First-principles data

[ωB97M-V/SMD//B3LYP-D4] third transition state in the aqueous cleavage of the Si-B bond of SiF3-BH3⁻ (a cluster model of boron-doped silicon) by HF2⁻, 3 further explicit waters, etchant at 1 mol/L, associative path; at this point: Si-B breaks (remark: continuum solvation is poor at so high a charge): WBI(Si–B_leaving) = 0.19, IAO net charge q(Si) of the central atom = 2.06 e, IAO-derived partial atomic charge on the B being displaced = -0.34 e
[ωB97M-V/SMD//B3LYP-D4] third intermediate in the aqueous cleavage of the Si-B bond of SiF3-BH3⁻ (a cluster model of boron-doped silicon) by OH⁻, 3 further explicit waters, etchant at 1 mol/L, associative path; at this point: adduct (remark: continuum solvation is poor at so high a charge): WBI(Si–B_leaving) = 0.28, IAO net charge q(Si) of the central atom = 1.91 e, IAO-derived partial atomic charge on the B being displaced = -0.39 e, WBI(Si–O, new bond) = 0.87